formula	symmetry	case	theory	remark	distance from the Re atom to its nearest neighbour, F (charge 0) [Å]	displacement of the Re atom from the lattice site (charge 0) [Å]	distance from the Re atom to its nearest neighbour, F (charge -1) [Å]	displacement of the Re atom from the lattice site (charge -1) [Å]	distance from the Re atom to its nearest neighbour, F (charge -2) [Å]	displacement of the Re atom from the lattice site (charge -2) [Å]
alpha-AlF3	R-3c	Re on Al's site	r2SCAN	this charge state isn't settled	2.01	0.00	2.09	0.00	1.95	1.04